DFT results

* InGaZnO4 quenched into the amorphous state at 270 K ps⁻¹, hydroxyl's O at interstitial H (charge +1): LAK ΔSCF on r2SCAN geometries (remark: a learned potential made the glass; without the cell's charged background, about 0.2 eV higher per unit of positive charge; some sites include a lasting rearrangement of the glass) core-level O 1s binding-energy shift (relative to its element's mean in the defect-free film, mean over 32 sites) 1.70 eV, core-level O 1s binding-energy shift (relative to its element's mean in the defect-free film, lowest of 32 sites) 0.46 eV, core-level O 1s binding-energy shift (relative to its element's mean in the defect-free film, highest of 32 sites) 2.60 eV, core-level O 1s binding-energy shift (relative to its element's mean in the defect-free film, mean over the 6 sites where it's bonded to 2 In and 1 Zn) 1.56 eV, core-level O 1s binding-energy shift (relative to its element's mean in the defect-free film, mean over the 4 sites where it's bonded to 1 In and 1 Ga) 1.88 eV, core-level O 1s binding-energy shift (relative to its element's mean in the defect-free film, mean over the 6 sites where it's bonded to 1 In, 1 Ga and 1 Zn) 1.91 eV